DFT results

Formula	Symmetry	System	Theory	Remark	Result
tetragonal GaTi2Zn	P4/mmm	neutral Ga_{Ti} defect, 32-atom cell, from the pure elements	HSE06	doubtful: it includes the strain energy of another functional's geometry	defect formation enthalpy ΔH_f 0.30 eV
rhombohedral AlCu2Ni	R3m	-	r²SCAN	-	lattice constant a 2.624 Å; cell parameter along the c axis 24.02 Å; crystal density 7.398 g cm⁻³; nearest-neighbor distance averaged over all atoms 2.476 Å; min. internuclear distance 2.432 Å
rhombohedral CoFe2Mn2	R-3m	-	MEAM (force field)	-	V/N 11.9 A^3/atom
Ti2N2S	P63/mmc	P substituting for S, 1 in 6	r²SCAN	-	lattice constant a 3.385 Å; cell parameter along the c axis 12.19 Å; mean dopant-site bond length (CN = 12) 2.815 Å; relative variation of the volume per atom 0.172 %
tetragonal CuPtSc (100) surface	I4mm	5.0 Å film	MVS	doubtful	electronic density of states near the Fermi level (within about 0.2 eV) 0.761 states/eV per atom
orthorhombic InNi5 (100) surface	Cmmm	5.5 Å film	AM05	-	WF 4.49 eV
MgHf3N4	Pm-3m	-	rev-vdW-DF2	-	electronic density of states near the Fermi level (within about 0.4 eV) 0.174 states/eV per atom
monoclinic GaLa2Ni2 (100) surface	C2/c	13.6 Å film	HSE12	-	calculated electronic band gap 0.00 eV
tetragonal GePb4Te5 (110) surface	I4	14.2 Å film	r²SCAN	-	calculated electronic band gap 1.40 eV
Ba2Ti3Se8	C2/m	(110) surface, 6.6 Å film	r²SCAN	-	surface energy σ 0.28 J/m^2
trigonal Sc2Se3	P-3m1	-	rev-vdW-DF2	-	C13 13.35 GPa; C33 40.47 GPa; C44 3.97 GPa; ν (Hill average) 0.313
orthorhombic In2O8SnTe (010) surface	Cmmm	7.0 Å film	HSE06	-	ionization energy 8.76 eV
tetragonal AsBa4P (101) surface	P4/mmm	13.2 Å film	PBEsol	-	surface energy σ 0.40 J/m^2
delafossite AgO2Sc (11-20) surface	R-3m	9.6 Å film	optB88-vdW	-	ionization energy 5.12 eV
rhombohedral Fe5Mn3	R-3m	-	PBEsol	not the ground state; doubtful; without LO-TO splitting	highest-frequency Γ mode without LO–TO splitting 289 cm^-1
trigonal Ba2H2Se (10-11) surface	P-3m1	17.3 Å film	HSE06	-	surface energy σ 0.66 J/m^2
BaMnP2S8	P-3	(10-10) surface, 10.0 Å film	HSEsol	-	net spin moment 0.25 μ_B/atom
cubic Mo2O7Y2	Fd-3m	Bi_{Mo} defect, 1 in 8	PBEsol	-	electronic density of states near the Fermi level (within about 0.4 eV) 0.290 states/eV per atom; spin polarisation of the electronic states near the Fermi level 59.73 %; net spin magnetisation per cell 13 μB; maximum spin magnetic moment on a single atom 1.399 μB
orthorhombic BaO6PbZr2	Imm2	-	r²SCAN	-	harmonic mean of the directional hole effective masses 1.225 m_0
tetragonal GaGe4La2Ni3	P-4m2	neutral Ge_{Ni} defect (4-fold site), 30-atom cell, from the pure elements	PET-OMat-S (machine-learned potential)	-	defect formation enthalpy ΔH_f 0.78 eV
SrMgIrGe2	I-4m2	-	PBEsol	-	electronic density of states near the Fermi level (within about 0.4 eV) 0.558 states/eV per atom
hexagonal IrSb2Zr6	P-62m	As_{Sb} defect, 8.33% As	BEEF-vdW	-	electronic density of states near the Fermi level (within about 0.4 eV) 0.841 states/eV per atom
trigonal PtSc6Te2	P31m	neutral Vac_{Sc} defect (12-fold site), 27-atom cell	HSE06	-	electronic density of states near the Fermi level (within about 0.4 eV) 0.664 states/eV per atom
cubic TaW (311) surface	Fd-3m	7.7 Å film	GAM	-	WF 3.93 eV